DFT results

- (0 1 0)-oriented As1 Ga2 In1 Sb2 surface (space group Cm), 6.5 Å film: DFT-HSE06 ionization energy 5.04 eV
- Ag4 Ga4 S1 Se7 (space group P1): PBEsol+D3 (remark: doubtful: it includes the strain energy of another functional's geometry) energy of mixing ΔE_mix (reference states: AgGaS2 and AgGaSe2, both in space group Pna21) 0.307 meV per atom
- CsRb2Au3As2 (space group R-3m), neutral Cs-on-Rb antisite, 32-atom cell: TASK calculated width of the largest electronic gap close to E_F 2.094 eV, calculated HOMO-LUMO energy gap ΔE_HL 2.094 eV
- (11-20)-oriented Cl6 Cr2 In1 surface (space group P-31m), 9.3 Å film: DFT-PBEsol γ_surf 0.17 J/m^2